reaction Ir(C2H4)2(acac)* → Ir(C2H4)(acac)* + C2H4* on Ir(211) precovered with 5.5 H per nm², 1.82 nm² cell, acac: acetylacetonate; RPBE//rev-vdW-DF2 (remark: DFT didn't follow the whole path; the clean surface's value is doubtful); transition-state destabilisation relative to the clean surface, both energies referenced to the gas (positive = less stable): 1.31 eV